Computed values

ErNiRu (space group Imma) was studied in PBEsol+DMFT at 600 K with a fixed double counting, paramagnetic (remark: 4f levels left out; 4f moments left out), where its DMFT-calculated electronic gap of the paramagnet equals 0.0 eV, its DMFT mass enhancement equals 1.26, its electronic specific heat coefficient γ per formula unit from dynamical mean-field theory equals 7.8 mJ/(mol K²), its equal-time local moment from DMFT equals 1.512 Bohr magnetons and its DMFT local moment m_loc on long timescales equals 0.10 Bohr magnetons. CaMn2As2 (space group P-3m1) (double counting: following, kelvin: 600) was studied in r2SCAN+DMFT at 600 K, paramagnetic, where its DMFT-calculated electronic gap of the paramagnet equals 1.4 eV, its largest dynamically screened local magnetic moment along a single axis in the paramagnetic phase (DMFT) equals 4.60 Bohr magnetons and its highest DMFT-calculated instantaneous local moment along the quantization axis equals 4.65 Bohr magnetons. Ti10Al3Sb3 (space group P-62m) was studied in PBEsol+DMFT at 600 K with a fixed double counting, paramagnetic, where its DMFT-calculated electronic gap of the paramagnet equals 0.0 eV, its DMFT mass enhancement equals 1.27, its electronic specific heat coefficient γ per formula unit from dynamical mean-field theory equals 36.4 mJ/(mol K²), its highest DMFT-calculated instantaneous local moment along the quantization axis equals 1.69 Bohr magnetons and its largest dynamically screened local magnetic moment along a single axis in the paramagnetic phase (DMFT) equals 0.22 Bohr magnetons. Within r2SCAN+DMFT at 600 K with a fixed double counting, paramagnetic, Fe6CoAl (space group P4/mmm) is found to have a DMFT-calculated electronic gap of the paramagnet of 0.0 eV, a highest DMFT-calculated instantaneous local moment along the quantization axis of 2.47 Bohr magnetons and a largest dynamically screened local magnetic moment along a single axis in the paramagnetic phase (DMFT) of 2.07 Bohr magnetons.